Simulation summary

crystal, case, method, remark, lower limit of log10 of the uptake rate on Ru(0001) over that on SiO2 (350 °C), upper limit of log10 of the uptake rate on Ru(0001) over that on SiO2 (350 °C)
clean Ru(0001) vs. amorphous SiO2 with 4.1 OH/nm², "initial uptake of (benzene)(1,3-cyclohexadiene)ruthenium after the inhibitor bis(dimethylamino)dimethylsilane (100 Pa; a layer with a one-molecule gap in each cell wherever it stays), p_precursor = 10 Pa", transition-state theory on r2SCAN+rVV10 (no better than guessing on published processes), "this method missed its lab check on sticking probabilities; first steps on ideal surfaces, not a film's selectivity; one patch of a glass that a learned potential made; the limits are for a further step that takes 1 s or no time; the slab has a lower form; this approach missed its lab check on selectivity; uptake on Ru(0001) may be too high; uptake on SiO2 is rough", 14.9, 17.4